compound  symmetry  case  method  remark  surface energy γ [J/m²]
cubic WRu2Zn  #225  (110)-oriented surface, 8.6 Å thick  HSE06  doubtful: it includes the strain energy of another functional's geometry  2.95
B19′ NiTi  -  (100)-oriented surface, 8.4 Å thick  PBEsol  -  2.35